Calculated properties

Compound; Case; Theory; Remark; Result
CHCCHC* dissociation to 2 CHC* on Ir(211); -; harmonic transition-state theory on rev-vdW-DF2; this method missed its lab check on barriers; "log10 kf(200 °C) in s⁻¹ -1.0; log10 kf(300 °C) in s⁻¹ 1.6; log10 kf(400 °C) in s⁻¹ 3.4; log10 of the backward rate constant in site⁻¹ s⁻¹ at 300 °C and unit coverages -7.8"
surface reaction N2H4(ads) + I(ads) → NH2NH(ads) + HI(ads) on Mo(321); -; harmonic transition-state theory on optB88-vdW//rev-vdW-DF2; the same calculation in rev-vdW-DF2 missed its lab check on barriers; "log10 of the forward rate constant in s⁻¹ at 200 °C, per site at unit coverages -3.7; log10 of the forward rate constant in s⁻¹ at 300 °C, per site at unit coverages -0.7; log10 of the forward rate constant in s⁻¹ at 400 °C, per site at unit coverages 1.3; log10 of the backward rate constant in site⁻¹ s⁻¹ at 300 °C and unit coverages 9.8"
the reaction NO* → N* + O* on Mo/N-terminated β-Mo2N(001); -; harmonic transition-state theory on r2SCAN+rVV10//rev-vdW-DF2; the same calculation in rev-vdW-DF2 missed its lab check on barriers; "log10 kf(200 °C) in s⁻¹ 9.5; log10 kf(300 °C) in s⁻¹ 10.2; log10 kf(400 °C) in s⁻¹ 10.6; log10 of the backward rate constant in site⁻¹ s⁻¹ at 300 °C and unit coverages -6.7"
reaction AlH3(N(CH3)3)* → AlH2(N(CH3)3)* + H* on Ru(0001) precovered with 13.8 Al per nm²; 1.02 nm² of surface per periodic cell; harmonic transition-state theory on optB88-vdW//rev-vdW-DF2; "the same calculation in rev-vdW-DF2 missed its lab check on clean surfaces' barriers; an adsorbed state may be short-lived; the surface itself rearranges; no saddle, as the path falls straight to the products; may be too fast, as any rise to the separated fragments isn't counted; further bonds break past the saddle"; "log10 kf(200 °C) in s⁻¹ 11.2; log10 kf(300 °C) in s⁻¹ 11.6; log10 kf(400 °C) in s⁻¹ 11.8"
reaction Ni(dmap)2* → Ni(dmap)* + dmap* on Ni-terminated δ-Ni2Si(100) (axes b < a < c); dmap: 1-dimethylamino-2-propoxide; harmonic transition-state theory on optB88-vdW//rev-vdW-DF2; "the same calculation in rev-vdW-DF2 missed its lab check on barriers; DFT didn't follow the whole path"; "log10 kf(200 °C) in s⁻¹ 8.4; log10 kf(300 °C) in s⁻¹ 9.3; log10 kf(400 °C) in s⁻¹ 10.0; log10 of the backward rate constant in site⁻¹ s⁻¹ at 300 °C and unit coverages -5.8; log10 of the reactive sticking probability at 300 °C 0.0"
reaction dmap* + NH3* → Hdmap* + NH2* on Ni(111); Hdmap: 1-dimethylamino-2-propanol, dmap: 1-dimethylamino-2-propoxide; harmonic transition-state theory on r2SCAN+rVV10//rev-vdW-DF2; the same calculation in rev-vdW-DF2 missed its lab check on barriers; "log10 of the forward rate constant in s⁻¹ at 200 °C, per site at unit coverages -1.1; log10 of the forward rate constant in s⁻¹ at 300 °C, per site at unit coverages 1.1; log10 of the forward rate constant in s⁻¹ at 400 °C, per site at unit coverages 2.7; log10 of the backward rate constant in site⁻¹ s⁻¹ at 300 °C and unit coverages 10.9"
dissociation of adsorbed CH3CH into CH3C* and H* on Al-terminated θ-CuAl2(001); -; harmonic transition-state theory on r2SCAN+rVV10//rev-vdW-DF2; "the same calculation in rev-vdW-DF2 missed its lab check on barriers; the surface itself rearranges"; "log10 kf(200 °C) in s⁻¹ -1.5; log10 kf(300 °C) in s⁻¹ 1.1; log10 kf(400 °C) in s⁻¹ 3.0; log10 of the backward rate constant in site⁻¹ s⁻¹ at 300 °C and unit coverages 5.0"
Al(CH3)3F* → Al(CH3)2F* + CH3* on Al-terminated Al3Ta(110); -; harmonic transition-state theory on optB88-vdW//rev-vdW-DF2; the same calculation in rev-vdW-DF2 missed its lab check on barriers; "log10 kf(200 °C) in s⁻¹ 8.6; log10 kf(300 °C) in s⁻¹ 9.2; log10 kf(400 °C) in s⁻¹ 9.6; log10 of the backward rate constant in site⁻¹ s⁻¹ at 300 °C and unit coverages 7.0"
dissociation of adsorbed SiCl2 into adsorbed SiCl and Cl on CO-precovered Rh(111) (7.9 CO per nm²); 1.01 nm² of surface per periodic cell; harmonic transition-state theory on optB88-vdW//rev-vdW-DF2; the same calculation in rev-vdW-DF2 missed its lab check on clean surfaces' barriers; "log10 kf(200 °C) in s⁻¹ 7.7; log10 kf(300 °C) in s⁻¹ 8.6; log10 kf(400 °C) in s⁻¹ 9.2; log10 of the backward rate constant in site⁻¹ s⁻¹ at 300 °C and unit coverages 8.2"
reaction NbI5* + H* → NbI4* + HI* on Si-terminated NbSi2(10-12); -; harmonic transition-state theory on r2SCAN+rVV10//rev-vdW-DF2; "the same calculation in rev-vdW-DF2 missed its lab check on barriers; further bonds break past the saddle"; "log10 of the forward rate constant in s⁻¹ at 200 °C, per site at unit coverages -2.0; log10 of the forward rate constant in s⁻¹ at 300 °C, per site at unit coverages 0.7; log10 of the forward rate constant in s⁻¹ at 400 °C, per site at unit coverages 2.6"
F transfer from adsorbed SiH2F to the Si/Ti-terminated C54-TiSi2(131) surface (unit cell with a < b < c) to give SiH2* and F*; -; harmonic transition-state theory on rev-vdW-DF2; this method missed its lab check on barriers; "log10 kf(200 °C) in s⁻¹ 12.2; log10 kf(300 °C) in s⁻¹ 12.3; log10 kf(400 °C) in s⁻¹ 12.4; log10 of the backward rate constant in site⁻¹ s⁻¹ at 300 °C and unit coverages 6.6"
CH2CNH(ads) → CH2CN(ads) + H(ads) on Si-terminated CoSi2(111); -; harmonic transition-state theory on rev-vdW-DF2; this method missed its lab check on barriers; "log10 kf(200 °C) in s⁻¹ -0.6; log10 kf(300 °C) in s⁻¹ 1.7; log10 kf(400 °C) in s⁻¹ 3.4; log10 of the backward rate constant in site⁻¹ s⁻¹ at 300 °C and unit coverages 5.4; log10 of the reactive sticking probability at 300 °C 0.0"